Formula & Case & Theory & Remark & E(TS) − E(separated reactants) [eV] & Reverse energy barrier from the product state before desorption [eV] & Overall barrier for reaction and desorption, taken as the largest uphill energy difference from any earlier to any later state [eV] \\
\hline
(101) face of α-cristobalite (SiO2) bearing 4.9 single silanols (≡Si–OH) per square nanometre & reaction La-O-H* + Zr(NMe2)4 → La-O-Zr(NMe2)3* + HNMe2 (next cycle's ligand exchange; following O-H* + LaCp3 → O-La(C5H5)2* + CpH and then O-La(C5H5)2* + H2O → O-La(C5H5)(OH)* + CpH and then O-La(C5H5)(OH)* + H2O → O-La(OH)2* + CpH; the grafted La is bonded to two O and two OH of the surface), 1.63 nm² surface cell & RPBE//r²SCAN+rVV10 & r2SCAN+rVV10 missed its lab check on barriers; a barrierless path may exist; a lower path may exist; the starting surface has a lower form & 0.16 & 1.44 & 0.55 \\